Simulation summary

WSn$_3$S$_4$Se$_4$, atomically thin sheet, in the unit cell of Mo$_3$WS$_4$Se$_4$ by DFT-LDA -> mean nearest-neighbour distance 2.496 Å, thickness d from the bottommost to the topmost atom 3.941 Å, ⟨d$_{NN}$⟩ (Sn site, 6-fold coordination) 2.645 Å